Relaxed structures from a DFT study of these cases, among others:
- the reaction 1/2 N2(g) → N(surface) on initially bare NiAl(110), after adsorbing 1.1 N per nm²
- the reaction N(g) → N(surface) on initially bare NiAl(110), after adsorbing 1.1 N per nm²
- the reaction NH3(g) → N(surface) + 3/2 H2(g) on initially bare NiAl(110), after adsorbing 1.1 N per nm²
- the removal of one surface atom as Ni(g) on initially bare NiAl(110), after adsorbing 1.1 N per nm²
- the removal of one surface atom as Ni(g) on bare NiAl(110)
- the reaction 1/2 N2(g) → N(surface) on initially bare NiAl(110), after adsorbing 4.3 N per nm²
- the reaction N(g) → N(surface) on initially bare NiAl(110), after adsorbing 4.3 N per nm²
- the reaction NH3(g) → N(surface) + 3/2 H2(g) on initially bare NiAl(110), after adsorbing 4.3 N per nm²

They can include metastable forms and reference structures, such as a clean host or a free molecule. Learned potentials proposed many of the starting structures, and made any amorphous part.

The surface at one coverage (Al32NNi32), relaxed in r2SCAN+rVV10 with the first 32 atoms held:
65
Lattice="11.4299 0 0 -5.7149 8.0822 0 0 0 26" pbc="T T F"
Al 1.429 0 2
Al 4.286 0 2
Al 7.144 0 2
Al 10.001 0 2
Ni 0 2.021 2
Ni 2.857 2.021 2
Ni 5.715 2.021 2
Ni 8.572 2.021 2
Al -1.429 4.041 2
Al 1.429 4.041 2
Al 4.286 4.041 2
Al 7.144 4.041 2
Ni -2.857 6.062 2
Ni 0 6.062 2
Ni 2.857 6.062 2
Ni 5.715 6.062 2
Ni 0 0 4.021
Ni 2.857 0 4.021
Ni 5.715 0 4.021
Ni 8.572 0 4.021
Al -1.429 2.021 4.021
Al 1.429 2.021 4.021
Al 4.286 2.021 4.021
Al 7.144 2.021 4.021
Ni -2.857 4.041 4.021
Ni 0 4.041 4.021
Ni 2.858 4.041 4.021
Ni 5.715 4.041 4.021
Al -4.286 6.062 4.021
Al -1.429 6.062 4.021
Al 1.429 6.062 4.021
Al 4.286 6.062 4.021
Al 1.429 0 6.014
Al 4.242 0 5.995
Al 10.046 0 5.995
Ni 0.011 2.049 6.004
Ni 2.846 2.049 6.004
Ni 5.718 2.011 6.033
Ni 8.569 2.01 6.033
Al -1.429 4.041 6.048
Al 4.286 4.041 6.048
Al 7.144 4.018 6.017
Al 1.429 4.064 6.018
Ni -2.869 6.033 6.005
Ni 5.726 6.033 6.005
Ni 0.004 6.072 6.033
Ni 2.854 6.072 6.033
Al 7.144 0 6.14
Ni 0.057 0.001 7.937
Ni 2.801 0.001 7.937
Ni 5.324 0.001 8.035
Ni 8.963 0.001 8.035
Ni 5.76 3.965 7.952
Ni 8.527 3.965 7.952
Ni 0.045 4.119 7.952
Ni 2.813 4.119 7.952
Al -1.322 2.095 8.144
Al 1.429 2.056 8.143
Al 4.18 2.095 8.144
Al -1.535 5.989 8.143
Al 4.393 5.989 8.144
Al 7.144 6.028 8.143
Al 7.144 1.929 8.155
Al 1.429 6.155 8.155
N 7.144 0.001 8.403

The surface at one coverage (Al32N4Ni32), relaxed in r2SCAN+rVV10 with the first 32 atoms held:
68
Lattice="11.4299 0 0 -5.7149 8.0822 0 0 0 26" pbc="T T F"
Al 1.429 0 2
Al 4.286 0 2
Al 7.144 0 2
Al 10.001 0 2
Ni 0 2.021 2
Ni 2.857 2.021 2
Ni 5.715 2.021 2
Ni 8.572 2.021 2
Al -1.429 4.041 2
Al 1.429 4.041 2
Al 4.286 4.041 2
Al 7.144 4.041 2
Ni -2.857 6.062 2
Ni 0 6.062 2
Ni 2.857 6.062 2
Ni 5.715 6.062 2
Ni 0 0 4.021
Ni 2.857 0 4.021
Ni 5.715 0 4.021
Ni 8.572 0 4.021
Al -1.429 2.021 4.021
Al 1.429 2.021 4.021
Al 4.286 2.021 4.021
Al 7.144 2.021 4.021
Ni -2.857 4.041 4.021
Ni 0 4.041 4.021
Ni 2.858 4.041 4.021
Ni 5.715 4.041 4.021
Al -4.286 6.062 4.021
Al -1.429 6.062 4.021
Al 1.429 6.062 4.021
Al 4.286 6.062 4.021
Ni -2.869 6.027 5.93
Al 9.989 0.025 5.959
Ni 0.05 2.01 6.039
Ni 2.869 2.039 5.954
Ni 8.538 2.016 5.977
Al 1.45 4.044 6.011
Al 4.303 4.048 6.031
Ni 0.022 6.055 5.961
Ni 2.861 6.102 6.004
Ni 5.699 6.081 5.981
Al 1.43 8.078 5.991
Ni 5.7 1.979 6.06
Al 7.113 4.066 6.115
Al -1.472 8.022 6.089
Al -4.252 8.053 6.093
Al -1.46 4.05 6.262
Ni 11.3 0.052 7.854
Ni 2.873 4.151 7.903
Ni -4.263 6.304 7.931
Ni -0.006 8.034 7.883
Ni 2.876 8.073 7.89
Ni -1.294 5.888 8.024
Al 10 1.974 8.067
Al 4.284 2.092 8.13
Ni 0.369 3.972 8.082
Ni 5.619 4.109 8.086
Al 1.401 6.115 8.129
Al 4.333 6.116 8.11
Al 7.098 1.82 8.206
Al 1.533 1.898 8.226
N -1.497 3.841 8.335
N 6.964 3.365 9.142
Al -2.132 7.826 9.133
N 2.972 1.413 9.247
Al -3.045 4.423 9.152
N -2.909 6.212 9.234

The surface at one coverage (Al32N4Ni32), relaxed in r2SCAN+rVV10 with the first 32 atoms held:
68
Lattice="11.4299 0 0 -5.7149 8.0822 0 0 0 26" pbc="T T F"
Al 1.429 0 2
Al 4.286 0 2
Al 7.144 0 2
Al 10.001 0 2
Ni 0 2.021 2
Ni 2.857 2.021 2
Ni 5.715 2.021 2
Ni 8.572 2.021 2
Al -1.429 4.041 2
Al 1.429 4.041 2
Al 4.286 4.041 2
Al 7.144 4.041 2
Ni -2.857 6.062 2
Ni 0 6.062 2
Ni 2.857 6.062 2
Ni 5.715 6.062 2
Ni 0 0 4.021
Ni 2.857 0 4.021
Ni 5.715 0 4.021
Ni 8.572 0 4.021
Al -1.429 2.021 4.021
Al 1.429 2.021 4.021
Al 4.286 2.021 4.021
Al 7.144 2.021 4.021
Ni -2.857 4.041 4.021
Ni 0 4.041 4.021
Ni 2.858 4.041 4.021
Ni 5.715 4.041 4.021
Al -4.286 6.062 4.021
Al -1.429 6.062 4.021
Al 1.429 6.062 4.021
Al 4.286 6.062 4.021
Ni 7.141 0.079 5.94
Al 4.312 0.01 5.991
Ni -0.011 1.989 5.998
Ni 2.845 2.001 5.986
Ni 8.638 2.037 6.011
Ni 5.712 2.139 5.977
Al -1.391 4.073 6.037
Ni 4.187 4.095 5.994
Ni -2.831 6.071 5.952
Ni 0.015 6.12 6.012
Al 4.268 8.047 5.971
Al -4.26 8.052 6.009
Al 1.411 4.045 6.083
Ni 5.764 6.038 6.054
Ni 2.747 6.107 6.069
Al 7.201 4.073 6.168
Ni 8.58 0.137 7.829
Ni 5.757 0.271 7.772
Ni 5.731 8.043 7.866
Al 1.529 1.887 8.043
Al 7.157 2.119 8.026
Ni 2.775 4.001 7.978
Ni 5.412 4.106 7.956
Ni -2.792 7.993 7.967
Al 4.24 2.036 8.055
Al 4.198 6.135 8.082
Al -1.335 1.902 8.155
Al 7.084 6.022 8.206
Al 1.453 6.354 8.195
N 7.274 3.978 8.421
Al -2.547 4.448 9.142
N -2.724 6.258 9.164
Al -0.994 6.861 9.19
N -1.185 3.325 9.279
Al 0.472 4.078 9.269
N 0.415 5.827 9.628

The surface at one coverage (Al32N8Ni32, net moment 0.7 μB), relaxed in r2SCAN+rVV10 with the first 32 atoms held:
72
Lattice="11.4299 0 0 -5.7149 8.0822 0 0 0 26" pbc="T T F"
Al 1.429 0 2
Al 4.286 0 2
Al 7.144 0 2
Al 10.001 0 2
Ni 0 2.021 2
Ni 2.857 2.021 2
Ni 5.715 2.021 2
Ni 8.572 2.021 2
Al -1.429 4.041 2
Al 1.429 4.041 2
Al 4.286 4.041 2
Al 7.144 4.041 2
Ni -2.857 6.062 2
Ni 0 6.062 2
Ni 2.857 6.062 2
Ni 5.715 6.062 2
Ni 0 0 4.021
Ni 2.857 0 4.021
Ni 5.715 0 4.021
Ni 8.572 0 4.021
Al -1.429 2.021 4.021
Al 1.429 2.021 4.021
Al 4.286 2.021 4.021
Al 7.144 2.021 4.021
Ni -2.857 4.041 4.021
Ni 0 4.041 4.021
Ni 2.858 4.041 4.021
Ni 5.715 4.041 4.021
Al -4.286 6.062 4.021
Al -1.429 6.062 4.021
Al 1.429 6.062 4.021
Al 4.286 6.062 4.021
Ni -0.079 1.969 5.937
Al 1.418 8.042 5.896
Al 4.181 8.039 5.92
Ni 5.708 1.98 5.953
Ni 3.043 2.118 6.032
Ni 8.578 2.067 6.016
Al -1.396 4.052 6.006
Ni 5.761 6.164 5.996
Al -1.475 8.064 6.011
Al 1.498 0.092 6.075
Al 1.392 3.976 6.075
Al 7.099 4.035 6.098
Al 4.378 4.122 6.096
Ni 0.008 6.056 6.103
Ni -2.856 6.058 6.252
Ni 2.846 6.046 6.487
Ni 5.747 0.148 7.739
Ni 11.209 0.217 7.72
Ni 8.413 0.291 7.748
Ni 1.539 1.967 7.799
Ni 7.073 2.349 7.946
Ni 2.892 3.964 7.913
Ni -2.7 4.069 7.933
Ni -0.116 3.603 7.987
Al 6.731 6.002 8.156
N -2.878 5.863 8.324
Al 0.955 5.776 8.388
N 2.82 5.697 8.549
Al 3.926 1.825 8.593
Al 9.544 1.953 8.925
N 5.747 1.714 9.036
N 0.017 1.84 8.971
Al -1.791 7.136 9.049
Al 3.94 6.992 9.251
N 0.038 7.008 9.436
N 5.79 7.024 9.396
N 2.941 0.539 9.562
Al 1.138 0.454 9.671
Al 6.832 0.405 9.803
N 8.68 0.437 9.796

The surface at one coverage (Al32N8Ni32, net moment 0.3 μB), relaxed in r2SCAN+rVV10 with the first 32 atoms held:
72
Lattice="11.4299 0 0 -5.7149 8.0822 0 0 0 26" pbc="T T F"
Al 1.429 0 2
Al 4.286 0 2
Al 7.144 0 2
Al 10.001 0 2
Ni 0 2.021 2
Ni 2.857 2.021 2
Ni 5.715 2.021 2
Ni 8.572 2.021 2
Al -1.429 4.041 2
Al 1.429 4.041 2
Al 4.286 4.041 2
Al 7.144 4.041 2
Ni -2.857 6.062 2
Ni 0 6.062 2
Ni 2.857 6.062 2
Ni 5.715 6.062 2
Ni 0 0 4.021
Ni 2.857 0 4.021
Ni 5.715 0 4.021
Ni 8.572 0 4.021
Al -1.429 2.021 4.021
Al 1.429 2.021 4.021
Al 4.286 2.021 4.021
Al 7.144 2.021 4.021
Ni -2.857 4.041 4.021
Ni 0 4.041 4.021
Ni 2.858 4.041 4.021
Ni 5.715 4.041 4.021
Al -4.286 6.062 4.021
Al -1.429 6.062 4.021
Al 1.429 6.062 4.021
Al 4.286 6.062 4.021
Al 1.418 0.035 5.84
Ni 2.901 2.019 5.926
Ni 8.602 2.032 5.901
Ni 7.153 0.005 5.985
Ni -0.135 1.985 5.951
Al 1.391 3.917 6.05
Al 7.167 4.06 6.049
Ni 2.703 5.929 6.03
Ni 0.045 5.994 6.012
Ni -2.863 6.14 5.967
Ni 5.778 6.104 5.987
Al -1.305 8.048 6.009
Ni 5.729 2.021 6.079
Al 4.083 7.967 6.135
Ni 4.274 4.045 6.248
Al -1.462 4.092 6.403
Ni 2.761 0.249 7.631
Ni 0.122 0.158 7.681
Ni 0.046 7.672 7.917
Al 7.162 1.622 8.042
Ni 2.537 7.341 7.992
Ni 6.125 3.856 8.091
Ni 4.65 5.982 8.096
Al 4.308 2.118 8.176
N 4.302 4.054 8.209
Al -4.423 6.36 8.211
Al -1.375 2.07 8.264
N -1.539 3.894 8.414
Al 2.638 4.887 8.35
N 8.628 0.994 8.948
Al -0.115 4.963 8.892
Al 8.241 4.353 9.039
N 1.352 3.871 9.078
N 3.147 1.155 9.34
Al 1.493 2.039 9.251
N -0.11 1.183 9.375
N -0.381 6.696 9.388
Al 4.305 7.932 9.49
N -3.332 6.056 9.648
Al -2.062 7.363 9.589

The surface at one coverage (Al32N8Ni32, net moment 0.4 μB), relaxed in r2SCAN+rVV10 with the first 32 atoms held:
72
Lattice="11.4299 0 0 -5.7149 8.0822 0 0 0 26" pbc="T T F"
Al 1.429 0 2
Al 4.286 0 2
Al 7.144 0 2
Al 10.001 0 2
Ni 0 2.021 2
Ni 2.857 2.021 2
Ni 5.715 2.021 2
Ni 8.572 2.021 2
Al -1.429 4.041 2
Al 1.429 4.041 2
Al 4.286 4.041 2
Al 7.144 4.041 2
Ni -2.857 6.062 2
Ni 0 6.062 2
Ni 2.857 6.062 2
Ni 5.715 6.062 2
Ni 0 0 4.021
Ni 2.857 0 4.021
Ni 5.715 0 4.021
Ni 8.572 0 4.021
Al -1.429 2.021 4.021
Al 1.429 2.021 4.021
Al 4.286 2.021 4.021
Al 7.144 2.021 4.021
Ni -2.857 4.041 4.021
Ni 0 4.041 4.021
Ni 2.858 4.041 4.021
Ni 5.715 4.041 4.021
Al -4.286 6.062 4.021
Al -1.429 6.062 4.021
Al 1.429 6.062 4.021
Al 4.286 6.062 4.021
Al 1.418 0.035 5.84
Ni 2.901 2.019 5.926
Ni 8.603 2.033 5.901
Ni 7.153 0.006 5.985
Ni -0.135 1.986 5.952
Al 1.391 3.918 6.049
Al 7.166 4.06 6.049
Ni 2.704 5.929 6.03
Ni 0.046 5.994 6.012
Ni -2.863 6.14 5.968
Ni 5.778 6.105 5.987
Al -1.306 8.048 6.009
Ni 5.729 2.021 6.079
Al 4.083 7.968 6.135
Ni 4.273 4.045 6.247
Al -1.462 4.093 6.403
Ni 2.761 0.251 7.632
Ni 0.122 0.159 7.681
Ni 0.045 7.676 7.916
Al 7.163 1.626 8.043
Ni 2.533 7.342 7.994
Ni 6.125 3.857 8.091
Ni 4.646 5.985 8.096
Al 4.308 2.118 8.176
N 4.303 4.056 8.209
Al -4.425 6.362 8.213
Al -1.375 2.071 8.266
Al 2.637 4.887 8.35
N -1.539 3.896 8.414
Al -0.115 4.964 8.893
N 8.628 0.997 8.952
Al 8.241 4.355 9.039
N 1.351 3.873 9.08
N 3.148 1.157 9.34
Al 1.493 2.041 9.253
N -0.11 1.184 9.375
N -0.381 6.698 9.386
Al 4.304 7.934 9.493
N -3.332 6.058 9.648
Al -2.062 7.365 9.59

The surface at one coverage (Al32N8Ni32), relaxed in r2SCAN+rVV10 with the first 32 atoms held:
72
Lattice="11.4299 0 0 -5.7149 8.0822 0 0 0 26" pbc="T T F"
Al 1.429 0 2
Al 4.286 0 2
Al 7.144 0 2
Al 10.001 0 2
Ni 0 2.021 2
Ni 2.857 2.021 2
Ni 5.715 2.021 2
Ni 8.572 2.021 2
Al -1.429 4.041 2
Al 1.429 4.041 2
Al 4.286 4.041 2
Al 7.144 4.041 2
Ni -2.857 6.062 2
Ni 0 6.062 2
Ni 2.857 6.062 2
Ni 5.715 6.062 2
Ni 0 0 4.021
Ni 2.857 0 4.021
Ni 5.715 0 4.021
Ni 8.572 0 4.021
Al -1.429 2.021 4.021
Al 1.429 2.021 4.021
Al 4.286 2.021 4.021
Al 7.144 2.021 4.021
Ni -2.857 4.041 4.021
Ni 0 4.041 4.021
Ni 2.858 4.041 4.021
Ni 5.715 4.041 4.021
Al -4.286 6.062 4.021
Al -1.429 6.062 4.021
Al 1.429 6.062 4.021
Al 4.286 6.062 4.021
Ni 8.618 2.035 5.871
Ni 5.708 2.075 5.945
Al 1.342 3.96 5.871
Ni 2.804 6.072 5.907
Al 4.399 0.04 5.985
Al 1.496 0.11 6.044
Ni -0.076 1.961 6.004
Ni 4.368 4.238 5.953
Ni 0.065 5.987 6.004
Ni -2.903 6.159 5.998
Ni 5.782 6.229 6.001
Ni 1.388 8.075 6.008
Ni 3.049 2.17 6.176
Al -1.527 4.131 6.208
Al 7.011 4.132 6.232
Al 4.109 8.047 6.2
Ni 2.659 4.393 7.571
Ni 3.03 0.197 7.844
Al 7.313 1.22 7.945
N 6.72 3.037 7.895
Ni 0.123 0.311 8.005
Al -1.316 2.176 8.043
Ni 4.307 6.271 7.963
Ni -0.455 7.304 7.985
Al 4.91 3.486 8.097
Ni 1.812 6.786 8.109
Al 1.612 2.182 8.19
N -1.554 4.077 8.265
Al 0.181 4.922 8.372
Al -2.454 5.925 8.515
Al 8.131 3.51 9.117
N 1.52 3.815 9.148
N 8.704 1.675 9.248
N 5.274 7.356 9.423
N 4.645 4.482 9.637
N 7.746 5.192 9.68
Al 6.035 5.712 9.708
Al 3.581 8.045 9.671
Al 2.868 4.926 9.831
N 2.427 6.678 9.866

The surface at one coverage (Al32N12Ni32, net moment 0.6 μB), relaxed in r2SCAN+rVV10 with the first 32 atoms held:
76
Lattice="11.4299 0 0 -5.7149 8.0822 0 0 0 26" pbc="T T F"
Al 1.429 0 2
Al 4.286 0 2
Al 7.144 0 2
Al 10.001 0 2
Ni 0 2.021 2
Ni 2.857 2.021 2
Ni 5.715 2.021 2
Ni 8.572 2.021 2
Al -1.429 4.041 2
Al 1.429 4.041 2
Al 4.286 4.041 2
Al 7.144 4.041 2
Ni -2.857 6.062 2
Ni 0 6.062 2
Ni 2.857 6.062 2
Ni 5.715 6.062 2
Ni 0 0 4.021
Ni 2.857 0 4.021
Ni 5.715 0 4.021
Ni 8.572 0 4.021
Al -1.429 2.021 4.021
Al 1.429 2.021 4.021
Al 4.286 2.021 4.021
Al 7.144 2.021 4.021
Ni -2.857 4.041 4.021
Ni 0 4.041 4.021
Ni 2.858 4.041 4.021
Ni 5.715 4.041 4.021
Al -4.286 6.062 4.021
Al -1.429 6.062 4.021
Al 1.429 6.062 4.021
Al 4.286 6.062 4.021
Ni 2.894 6.044 5.821
Ni 2.961 1.816 5.947
Ni 5.74 1.992 5.933
Ni 8.438 2.09 5.883
Ni 5.597 6.248 5.93
Ni 1.368 8.068 5.939
Ni 0.065 1.849 5.966
Ni 4.254 4.103 6.029
Ni -2.696 5.907 6.041
Ni -0.006 5.907 6.008
Al 6.908 4.203 6.125
Al -1.271 7.95 6.094
Al 9.609 0.059 6.177
Al -4.102 7.935 6.164
Al -1.395 3.803 6.301
Al 1.548 3.92 6.268
N 3.104 3.172 7.215
N 6.4 3.034 7.593
Ni 5.543 8.017 7.686
Al 1.883 6.734 7.831
Ni 7.18 1.395 7.94
N 1.067 5.06 7.886
Ni 7.048 6.003 7.877
Ni 4.266 5.957 7.958
N -1.434 3.598 8.311
Al 4.651 2.893 8.412
Al 8.129 3.587 8.507
Al -0.676 5.283 8.469
Al -0.145 2.3 8.818
Al 2.33 4.025 8.825
Ni 8.975 0.268 9.052
N 1.445 8.009 9.096
N 4.062 4.58 9.24
N 10.71 0.645 9.367
N 4.336 1.468 9.518
N 7.595 5.039 9.518
Al 5.392 0.017 9.562
N 1.438 2.689 9.625
Ni 5.743 5.091 9.638
N -1.056 6.469 9.747
Al 2.577 1.339 10.002
Al 6.048 7.382 10.012
Al -2.799 6.422 10.098
N -3.752 7.84 10.619

The surface at one coverage (Al32N12Ni32, net moment 1.9 μB), relaxed in r2SCAN+rVV10 with the first 32 atoms held:
76
Lattice="11.4299 0 0 -5.7149 8.0822 0 0 0 26" pbc="T T F"
Al 1.429 0 2
Al 4.286 0 2
Al 7.144 0 2
Al 10.001 0 2
Ni 0 2.021 2
Ni 2.857 2.021 2
Ni 5.715 2.021 2
Ni 8.572 2.021 2
Al -1.429 4.041 2
Al 1.429 4.041 2
Al 4.286 4.041 2
Al 7.144 4.041 2
Ni -2.857 6.062 2
Ni 0 6.062 2
Ni 2.857 6.062 2
Ni 5.715 6.062 2
Ni 0 0 4.021
Ni 2.857 0 4.021
Ni 5.715 0 4.021
Ni 8.572 0 4.021
Al -1.429 2.021 4.021
Al 1.429 2.021 4.021
Al 4.286 2.021 4.021
Al 7.144 2.021 4.021
Ni -2.857 4.041 4.021
Ni 0 4.041 4.021
Ni 2.858 4.041 4.021
Ni 5.715 4.041 4.021
Al -4.286 6.062 4.021
Al -1.429 6.062 4.021
Al 1.429 6.062 4.021
Al 4.286 6.062 4.021
Ni 5.664 6.139 5.838
Ni -0.006 1.982 5.853
Ni 2.788 1.995 5.946
Ni 5.839 2.138 5.878
Ni 8.566 2.137 5.917
Ni 2.872 6.035 5.894
Ni 7.12 0.102 5.995
Al 1.473 4.01 6.017
Ni -2.926 6.039 5.973
Ni 4.293 3.998 6.084
Ni 0.181 6.13 6.074
Al -1.419 8.063 6.061
Al 1.39 0.031 6.187
Al 9.828 0.04 6.243
Al -1.348 4.103 6.152
Al 6.896 4.202 6.55
Ni 4.43 1.796 7.629
N 8.834 1.117 7.709
Ni 4.386 5.801 7.789
N 0.928 6.237 7.83
Ni 6.886 6.411 7.843
Ni 2.761 3.58 7.88
N -1.082 3.857 8.04
Ni 2.4 7.324 7.994
Ni -0.052 7.746 8.04
Al 7.185 1.978 8.113
Al -1.053 2.041 8.205
Al -2.541 4.955 8.443
N 7.363 3.824 8.509
N 5.702 1.297 8.966
Al 0.073 5.024 8.977
N 3.737 6.602 9.379
N -0.081 1.256 9.498
N -1.492 6.116 9.486
Al 5.358 7.549 9.547
N 1.638 3.985 9.564
Al 6.115 4.718 9.568
Al 1.512 2.094 9.719
N -4.561 6.468 9.838
Al -2.84 7.317 9.846
Al 3.271 4.868 9.881
Al 4.45 2.074 10.058
N 2.942 1.052 10.192
N 4.714 3.853 10.392

The surface at one coverage (Al32N16Ni32, net moment 3.9 μB), relaxed in r2SCAN+rVV10 with the first 32 atoms held:
80
Lattice="11.4299 0 0 -5.7149 8.0822 0 0 0 26" pbc="T T F"
Al 1.429 0 2
Al 4.286 0 2
Al 7.144 0 2
Al 10.001 0 2
Ni 0 2.021 2
Ni 2.857 2.021 2
Ni 5.715 2.021 2
Ni 8.572 2.021 2
Al -1.429 4.041 2
Al 1.429 4.041 2
Al 4.286 4.041 2
Al 7.144 4.041 2
Ni -2.857 6.062 2
Ni 0 6.062 2
Ni 2.857 6.062 2
Ni 5.715 6.062 2
Ni 0 0 4.021
Ni 2.857 0 4.021
Ni 5.715 0 4.021
Ni 8.572 0 4.021
Al -1.429 2.021 4.021
Al 1.429 2.021 4.021
Al 4.286 2.021 4.021
Al 7.144 2.021 4.021
Ni -2.857 4.041 4.021
Ni 0 4.041 4.021
Ni 2.858 4.041 4.021
Ni 5.715 4.041 4.021
Al -4.286 6.062 4.021
Al -1.429 6.062 4.021
Al 1.429 6.062 4.021
Al 4.286 6.062 4.021
Ni 5.816 1.751 5.87
Ni 0.03 2.056 5.903
Ni 2.959 5.792 5.87
Ni -2.827 6.097 5.903
Ni 3.049 1.583 5.986
Ni 8.375 2.014 6.025
Ni 4.31 3.752 5.992
Ni 0.191 5.625 5.986
Ni 5.518 6.055 6.025
Ni 1.453 7.793 5.992
Al -1.627 4.005 6.059
Al -4.484 8.046 6.059
Al 9.801 0.118 6.361
Al 6.944 4.16 6.361
Al 1.85 3.884 6.93
Al -1.008 7.925 6.93
N -0.066 3.745 7.076
N -2.924 7.786 7.076
N 6.839 2.525 7.339
N 3.982 6.566 7.339
N 3.376 2.833 7.366
N 0.518 6.874 7.366
Ni -1.331 2.226 7.859
Ni -4.189 6.267 7.859
Al 5.128 2.392 8.211
Al 2.271 6.433 8.211
Ni 7.858 1.239 8.319
Ni 5 5.28 8.319
N 4.723 0.664 8.738
N 1.866 4.705 8.738
Al 2.9 0.384 9.001
Al 0.042 4.425 9.001
Al 2.943 3.338 9.273
Al 0.086 7.379 9.273
N 4.754 3.778 9.467
N 1.897 7.819 9.467
N -0.738 2.873 9.648
N -3.595 6.914 9.648
N 2.107 1.817 9.789
N -0.75 5.858 9.79
Al 8.935 2.604 10.046
Al 6.077 6.645 10.046
Al 0.383 1.533 10.111
Al -2.474 5.574 10.111
Ni 9.19 0.113 10.185
Ni 6.333 4.154 10.185
N 10.931 0.032 10.614
N 8.074 4.073 10.614

The surface at one coverage (Al32N16Ni32, net moment 3.5 μB), relaxed in r2SCAN+rVV10 with the first 32 atoms held:
80
Lattice="11.4299 0 0 -5.7149 8.0822 0 0 0 26" pbc="T T F"
Al 1.429 0 2
Al 4.286 0 2
Al 7.144 0 2
Al 10.001 0 2
Ni 0 2.021 2
Ni 2.857 2.021 2
Ni 5.715 2.021 2
Ni 8.572 2.021 2
Al -1.429 4.041 2
Al 1.429 4.041 2
Al 4.286 4.041 2
Al 7.144 4.041 2
Ni -2.857 6.062 2
Ni 0 6.062 2
Ni 2.857 6.062 2
Ni 5.715 6.062 2
Ni 0 0 4.021
Ni 2.857 0 4.021
Ni 5.715 0 4.021
Ni 8.572 0 4.021
Al -1.429 2.021 4.021
Al 1.429 2.021 4.021
Al 4.286 2.021 4.021
Al 7.144 2.021 4.021
Ni -2.857 4.041 4.021
Ni 0 4.041 4.021
Ni 2.858 4.041 4.021
Ni 5.715 4.041 4.021
Al -4.286 6.062 4.021
Al -1.429 6.062 4.021
Al 1.429 6.062 4.021
Al 4.286 6.062 4.021
Ni 5.822 1.765 5.849
Ni 0 2.08 5.885
Ni 2.931 5.78 5.863
Ni 3.028 1.573 5.957
Ni 8.386 1.993 5.992
Ni 4.286 3.742 6.023
Ni 0.194 5.633 5.968
Ni 5.446 5.976 5.99
Ni -2.689 6.396 5.961
Ni 1.486 7.811 5.963
Al -4.44 8.081 6.053
Al -1.763 4.079 6.248
Al 9.826 0.096 6.333
Al 6.94 4.148 6.554
Al -0.993 7.904 6.758
Al 1.815 3.899 6.924
N -0.082 3.765 7.025
N 3.951 6.567 7.337
N 0.562 6.905 7.312
N 6.769 2.455 7.366
N 3.25 2.773 7.363
N -2.973 5.06 7.372
Ni -4.407 6.401 7.691
Ni -1.318 2.123 7.855
Al 5.01 2.337 8.136
Al 2.255 6.438 8.239
Ni 7.823 1.175 8.27
Ni 4.879 5.267 8.348
N 4.559 0.57 8.592
N 1.832 4.705 8.742
Al 0.011 4.397 8.97
Al 0.004 7.33 9.164
Al 2.884 0.448 9.311
Al 2.885 3.345 9.311
Al -2.623 5.452 9.33
N 4.703 3.692 9.416
N -3.698 6.965 9.453
N 1.808 7.819 9.49
N -0.753 2.839 9.618
N -0.878 5.828 9.586
N 2.098 1.878 10.03
Al 8.908 2.562 9.994
Al 6.026 6.672 10.019
Ni 6.243 4.19 10.141
Ni 9.138 0.091 10.175
Al 0.346 1.543 10.217
N 7.989 4.072 10.296
N 10.883 0.033 10.655

The surface at one coverage (Al32N16Ni32, net moment 3.3 μB), relaxed in r2SCAN+rVV10 with the first 32 atoms held:
80
Lattice="11.4299 0 0 -5.7149 8.0822 0 0 0 26" pbc="T T F"
Al 1.429 0 2
Al 4.286 0 2
Al 7.144 0 2
Al 10.001 0 2
Ni 0 2.021 2
Ni 2.857 2.021 2
Ni 5.715 2.021 2
Ni 8.572 2.021 2
Al -1.429 4.041 2
Al 1.429 4.041 2
Al 4.286 4.041 2
Al 7.144 4.041 2
Ni -2.857 6.062 2
Ni 0 6.062 2
Ni 2.857 6.062 2
Ni 5.715 6.062 2
Ni 0 0 4.021
Ni 2.857 0 4.021
Ni 5.715 0 4.021
Ni 8.572 0 4.021
Al -1.429 2.021 4.021
Al 1.429 2.021 4.021
Al 4.286 2.021 4.021
Al 7.144 2.021 4.021
Ni -2.857 4.041 4.021
Ni 0 4.041 4.021
Ni 2.858 4.041 4.021
Ni 5.715 4.041 4.021
Al -4.286 6.062 4.021
Al -1.429 6.062 4.021
Al 1.429 6.062 4.021
Al 4.286 6.062 4.021
Ni 8.49 2.013 5.846
Ni -0.023 2.232 5.846
Ni 5.719 1.636 5.941
Ni 2.935 1.663 5.908
Ni -2.975 5.894 5.855
Ni -0.046 5.989 5.884
Al 9.962 0.163 6.032
Ni 5.737 6.003 5.961
N -0.165 7.854 6.038
Ni 4.333 3.777 6.065
Ni 3.253 6.021 6.064
Ni 1.65 7.834 6.104
N 0.025 4.088 6.196
Al -4.431 8.061 6.259
Al 6.816 3.919 6.435
Al 1.814 4.225 6.745
Al -1.752 7.715 7.093
N -0.101 0.879 7.238
Al -1.567 4.047 7.242
N 3.075 2.895 7.276
N 8.199 3.09 7.404
N -2.044 5.884 7.508
Ni 7.422 1.391 8.024
Ni -3.977 6.284 7.971
Ni 4.797 7.214 8.031
Al 4.785 2.272 8.095
Ni 5.132 4.936 8.134
Al 2.324 6.562 8.181
N 1.651 4.897 8.658
N 4.277 0.552 8.77
N -0.961 3.275 8.946
Al -0.007 1.636 9.003
Al 2.716 3.446 9.117
N 1.463 7.964 9.111
Al 8.669 2.927 9.314
N 4.545 3.632 9.415
Al 2.597 0.579 9.541
Al 0.067 4.653 9.529
Ni 8.933 0.245 9.6
Al -0.211 7.552 9.605
N 1.659 2.074 9.687
N 10.714 0.048 9.819
N -3.683 7.011 9.933
Al 5.982 6.568 10.01
Ni 6.175 4.132 10.066
Al -2.542 5.657 10.303
N -0.755 6.015 10.362
N 7.953 4.131 10.456
